First-principles data

We ran r2SCAN-D4/SMD//B3LYP-D4 on the wet-etch step in which aqueous H3O⁺ hydrolyzes the Si-C bond of a SiF3-CH2SiH3 cluster representing SiC or SiCO (3 further explicit waters, etchant at 1 mol/L, associative path) (remark: this method missed its lab check; probably too high, as the hydronium must stay beside the bond) and found that its Gibbs energy barrier at 25 °C (largest rise from the reactants or any minimum reached first) is 165.6 kJ/mol and its log10 of the Eyring rate per bond in s⁻¹ (25 °C, 1 mol/L of etchant) is -16.2.
We ran ωB97M-V/C-PCM//B3LYP-D4 on aqueous Si-Ge scission with F⁻ as the etching species (Si(SiH3)2(OH)-GeH3 cluster for SiGe) (3 further explicit waters, etchant at 1 mol/L, an alternative to the lowest path found, direct path with no adduct) (remark: this method missed its lab check; ωB97M-V's barriers for Ge and SiGe are far above those from measured etch rates) and found that its Gibbs energy barrier at 25 °C (largest rise from the reactants or any minimum reached first) is 53.4 kJ/mol.
When aqueous In-N scission with F⁻ as the etching species (In(OH)2(H2O)-NHIn(OH)2(H2O) cluster for InN) (3 further explicit waters, etchant at 1 mol/L, a path on which the metal first binds the new group) is calculated with PBE0-D3(BJ)/SMD//B3LYP-D4 (remark: this method missed its lab check; the metal has fewer neighbors than in many solids, so may react far more easily than its film; the metal may hold too few waters; ωB97M-V's barriers on metals are below measured ones; forms with a further bridge, which can be much lower, were left out), the Gibbs energy barrier at 25 °C (largest rise from the reactants or any minimum reached first) is 67.0 kJ/mol and the log10 of the Eyring rate per bond in s⁻¹ (25 °C, 1 mol/L of etchant) is 1.0.
We ran ωB97M-V/C-PCM//B3LYP-D4 on the aqueous cleavage of the Ge-S bond of Ge(OH)3-SGeH3 (a cluster model of sulfur-passivated germanium) by HF (3 further explicit waters, etchant at 1 mol/L, associative path) (remark: this method missed its lab check; a lower path may exist) and found that its Gibbs energy barrier at 25 °C (largest rise from the reactants or any minimum reached first) is 72.1 kJ/mol and its log10 of the Eyring rate per bond in s⁻¹ (25 °C, 1 mol/L of etchant) is 0.2.
We ran r2SCAN-D4/SMD//B3LYP-D4 on the aqueous cleavage of the Ga-O bond of Ga(OH)2(H2O)-OSn(OH)3 (a cluster model of an oxide of In, Ga, Zn or Sn, such as IGZO or ITO) by HF2⁻ (3 further explicit waters, etchant at 1 mol/L, a path on which the metal first binds the new group) (remark: this method missed its lab check; the metal has fewer neighbors than in many solids, so may react far more easily than its film; the metal may hold too few waters; ωB97M-V's barriers on metals are below measured ones; forms with a further bridge, which can be much lower, were left out) and found that its Gibbs energy barrier at 25 °C (largest rise from the reactants or any minimum reached first) is 17.4 kJ/mol and its log10 of the Eyring rate per bond in s⁻¹ (25 °C, 1 mol/L of etchant) is 9.8.
When aqueous Si–Ge scission in a Si(GeH3)(OH)2-GeH3 cluster used to model SiGe (H2O as the attacking species, F⁻ as the assisting anion) (3 further explicit waters, etchant at 1 mol/L, an alternative to the lowest path found, associative path) is calculated with ωB97M-V/C-PCM//B3LYP-D4 (remark: this method missed its lab check; ωB97M-V's barriers for Ge and SiGe are far above those from measured etch rates), the Gibbs energy barrier at 25 °C (largest rise from the reactants or any minimum reached first) is 52.9 kJ/mol.
We ran ωB97M-V/C-PCM//B3LYP-D4 on OH⁻-mediated Si–O bond scission in the SiO2 model cluster SiF3-OSi(OSiH3)3 in water (3 further explicit waters, etchant at 1 mol/L, associative path) (remark: this method missed its lab check) and found that its Gibbs energy barrier at 25 °C (largest rise from the reactants or any minimum reached first) is 75.4 kJ/mol and its log10 of the Eyring rate per bond in s⁻¹ (25 °C, 1 mol/L of etchant) is -0.4.
We ran LC-ωPBE-D3(BJ)/SMD//B3LYP-D4 on Si–Si bond cleavage by aqueous HF2⁻ at the (111)-like SiF-Si corner site of the H-terminated Si10 cage cluster (3 further explicit waters, etchant at 1 mol/L, associative path) (remark: this method missed its lab check) and found that its Gibbs energy barrier at 25 °C (largest rise from the reactants or any minimum reached first) is 103.9 kJ/mol and its log10 of the Eyring rate per bond in s⁻¹ (25 °C, 1 mol/L of etchant) is -5.4.
We ran r2SCAN-D4/SMD//B3LYP-D4 on aqueous Ga-O scission with F⁻ as the etching species (Ga(OH)2(H2O)-OGa(OH)2(H2O) cluster for Ga2O3) (3 further explicit waters, etchant at 1 mol/L, a path on which the metal first binds the new group) (remark: this method missed its lab check; the metal has fewer neighbors than in many solids, so may react far more easily than its film; the metal may hold too few waters; ωB97M-V's barriers on metals are below measured ones; forms with a further bridge, which can be much lower, were left out) and found that its Gibbs energy barrier at 25 °C (largest rise from the reactants or any minimum reached first) is 28.1 kJ/mol and its log10 of the Eyring rate per bond in s⁻¹ (25 °C, 1 mol/L of etchant) is 7.9.
When the wet-etch step in which F⁻(aq) cleaves the Si-O bond of SiF3-OB(OH)2 (model cluster for borosilicate glass) (3 further explicit waters, etchant at 1 mol/L, associative path) is calculated with PBE0-D3(BJ)/SMD//B3LYP-D4 (remark: this method missed its lab check), the Gibbs energy barrier at 25 °C (largest rise from the reactants or any minimum reached first) is 35.3 kJ/mol and the log10 of the Eyring rate per bond in s⁻¹ (25 °C, 1 mol/L of etchant) is 6.6.
We ran ωB97M-V/C-PCM//B3LYP-D4 on the SiH-NH + OH⁻ reaction (aq, Si–N cleavage, corner site of the Si4(NH)6 cage model of silicon nitride, other corners bearing H) (3 further explicit waters, etchant at 1 mol/L, associative path) (remark: this method missed its lab check; ωB97M-V's Si-N barriers are far below those from measured etch rates) and found that its Gibbs energy barrier at 25 °C (largest rise from the reactants or any minimum reached first) is 44.9 kJ/mol and its log10 of the Eyring rate per bond in s⁻¹ (25 °C, 1 mol/L of etchant) is 4.9.
When Si-Cl hydrolysis of SiH(SiH3)2-Cl by H2O (halogen-etched Si cluster model, aqueous) (3 further explicit waters, in pure water, associative path) is calculated with r2SCAN-D4/SMD//B3LYP-D4 (remark: this method missed its lab check; rough, as its top isn't a saddle), the Gibbs energy barrier at 25 °C (largest rise from the reactants or any minimum reached first) is 29.8 kJ/mol and the log10 of the Eyring rate per bond in s⁻¹ (25 °C, in pure water) is 7.6.
When the aqueous cleavage of the Si-O bond of Si(SiH3)3-OH (a cluster model of silicon) by HF2⁻ (3 further explicit waters, etchant at 1 mol/L, associative path) is calculated with ωB97M-V/C-PCM//B3LYP-D4 (remark: this method missed its lab check), the Gibbs energy barrier at 25 °C (largest rise from the reactants or any minimum reached first) is 53.7 kJ/mol and the log10 of the Eyring rate per bond in s⁻¹ (25 °C, 1 mol/L of etchant) is 3.4.
When the aqueous cleavage of the Si-N bond of Si(OSiH3)(NH2)2-NHSiH3 (a cluster model of silicon oxynitride) by water (helped by H3PO4) (3 further explicit waters, etchant at 1 mol/L, an alternative to the lowest path found, associative path) is calculated with PBE0-D3(BJ)/SMD//B3LYP-D4 (remark: this method missed its lab check; ωB97M-V's Si-N barriers are far below those from measured etch rates), the Gibbs energy barrier at 25 °C (largest rise from the reactants or any minimum reached first) is 87.1 kJ/mol.
When the aqueous cleavage of the Sn-N bond of Sn(OH)3-NHSn(OH)3 (a cluster model of the oxidised surface of a nitride of Sn) by H2O2 (keeping its O-O bond) (3 further explicit waters, etchant at 1 mol/L, a path on which the metal first binds the new group) is calculated with ωB97M-V/SMD//B3LYP-D4 (remark: this method missed its lab check; a lower path may exist; the metal has fewer neighbors than in many solids, so may react far more easily than its film; the metal may hold too few waters; ωB97M-V's barriers on metals are below measured ones; forms with a further bridge, which can be much lower, were left out), the Gibbs energy barrier at 25 °C (largest rise from the reactants or any minimum reached first) is 101.7 kJ/mol and the log10 of the Eyring rate per bond in s⁻¹ (25 °C, 1 mol/L of etchant) is -5.0.
We ran r2SCAN-D4/SMD//B3LYP-D4 on the aqueous cleavage of the Ge-Si bond of Ge(SiH3)2(OH)-SiH3 (a cluster model of SiGe) by F⁻ (3 further explicit waters, etchant at 1 mol/L, an alternative to the lowest path found, direct path with no adduct) (remark: this method missed its lab check; rough, as a constrained structure stands in for a saddle; ωB97M-V's barriers for Ge and SiGe are far above those from measured etch rates) and found that its Gibbs energy barrier at 25 °C (largest rise from the reactants or any minimum reached first) is 145.5 kJ/mol.
We ran r2SCAN-D4/SMD//B3LYP-D4 on aqueous Ti-O scission with Cl⁻ as the etching species (Ti(OH)3-OTi(OH)3 cluster for TiO2) (3 further explicit waters, etchant at 1 mol/L, an alternative to the lowest path found, a path on which the metal first binds the new group) (remark: this method missed its lab check; the metal has fewer neighbors than in many solids, so may react far more easily than its film; the metal may hold too few waters; ωB97M-V's barriers on metals are below measured ones; forms with a further bridge, which can be much lower, were left out) and found that its Gibbs energy barrier at 25 °C (largest rise from the reactants or any minimum reached first) is 62.4 kJ/mol.
When the aqueous cleavage of the Si-H bond of Si(SiH3)3-H (a cluster model of silicon) by F⁻ with NH4⁺ (3 further explicit waters, etchant at 1 mol/L, its parts already together, associative path) is calculated with r2SCAN-D4/SMD//B3LYP-D4 (remark: this method missed its lab check), the Gibbs energy barrier at 25 °C (largest rise from the reactants or any minimum reached first) is 89.3 kJ/mol and the log10 of the Eyring rate per bond in s⁻¹ (25 °C, 1 mol/L of preassociated etchant) is -2.8.
We ran ωB97M-V/SMD//B3LYP-D4 on the aqueous cleavage of the Si-O bond of Si(OH)3-OH by acetic acid (3 further explicit waters, etchant at 1 mol/L, associative path) (remark: this method missed its lab check) and found that its Gibbs energy barrier at 25 °C (largest rise from the reactants or any minimum reached first) is 68.9 kJ/mol, its log10 of the Eyring rate per bond in s⁻¹ (25 °C, 1 mol/L of etchant) is 0.7 and its log10 of the second-order Eyring rate constant per bond in L mol⁻¹ s⁻¹ (25 °C, dilute limit) is 0.7.
We ran PBE0-D3(BJ)/SMD//B3LYP-D4 on aqueous-phase Ti–N bond scission by F⁻ in the model cluster Ti(OH)3-NH2 for the oxidised surface of titanium nitride (3 further explicit waters, etchant at 1 mol/L, a path on which the metal first binds the new group) (remark: this method missed its lab check; the metal has fewer neighbors than in many solids, so may react far more easily than its film; the metal may hold too few waters; ωB97M-V's barriers on metals are below measured ones) and found that its Gibbs energy barrier at 25 °C (largest rise from the reactants or any minimum reached first) is 25.5 kJ/mol and its log10 of the Eyring rate per bond in s⁻¹ (25 °C, 1 mol/L of etchant) is 8.3.
When the aqueous cleavage of the Si-N bond of Si(NHSiH3)2F-NHSiH3 (a cluster model of silicon nitride) by HCl (3 further explicit waters, etchant at 1 mol/L, its parts already together, an alternative to the lowest path found, associative path) is calculated with ωB97M-V/C-PCM//B3LYP-D4 (remark: this method missed its lab check; ωB97M-V's Si-N barriers are far below those from measured etch rates), the Gibbs energy barrier at 25 °C (largest rise from the reactants or any minimum reached first) is 60.8 kJ/mol.
We ran PBE0-D3(BJ)/SMD//B3LYP-D4 on the aqueous cleavage of the Si-N bond of SiF3-N(SiH3)2 (a cluster model of silicon nitride) by HF2⁻ with NH4⁺ (3 further explicit waters, etchant at 1 mol/L, its parts already together, an alternative to the lowest path found, associative path) (remark: this method missed its lab check; rough, as a constrained structure stands in for a saddle; ωB97M-V's Si-N barriers are far below those from measured etch rates) and found that its Gibbs energy barrier at 25 °C (largest rise from the reactants or any minimum reached first) is 40.7 kJ/mol.
When the aqueous cleavage of the Si-O bond of Si(OSi(OH)3)2F-OSi(OH)3 (a cluster model of SiO2) by water (3 further explicit waters, in pure water, an alternative to the lowest path found, associative path) is calculated with LC-ωPBE-D3(BJ)/SMD//B3LYP-D4 (remark: this method missed its lab check), the Gibbs energy barrier at 25 °C (largest rise from the reactants or any minimum reached first) is 66.8 kJ/mol.
We ran r2SCAN-D4/SMD//B3LYP-D4 on the aqueous cleavage of the In-O bond of InF2(H2O)-OIn(OH)2(H2O) (a cluster model of In2O3) by HF (3 further explicit waters, etchant at 1 mol/L, a path on which the metal first binds the new group) (remark: this method missed its lab check; the metal has fewer neighbors than in many solids, so may react far more easily than its film; the metal may hold too few waters; ωB97M-V's barriers on metals are below measured ones; forms with a further bridge, which can be much lower, were left out) and found that its Gibbs energy barrier at 25 °C (largest rise from the reactants or any minimum reached first) is 45.6 kJ/mol and its log10 of the Eyring rate per bond in s⁻¹ (25 °C, 1 mol/L of etchant) is 4.8.